Computed values

When GaMe3 adsorbed on β-Si3N4(0001) with 6.0 NH2 and 6.0 NH per nm² (adsorbed as the whole molecule, 0.67 per square nanometre) is calculated with RPBE-D3//r²SCAN+rVV10 (remark: not checked against measurements), the adsorption energy (negative if bound) is -0.97 eV.